Simulation summary

Calculations on interstitial Au in monoclinic HfO2 (space group P21/c) (net spin 0 μB at charge +3 and 1 μB at charge +2) with HSE06 (remark: one charge is never the lowest (negative U); the host also self-traps holes; such energies were too low in their lab check) yield a vertical luminescence energy for valence-band hole capture, initial defect charge +2 of 0.87 eV and an E_abs for hole photoemission to the valence band from q = +3 (vertical) of 3.59 eV.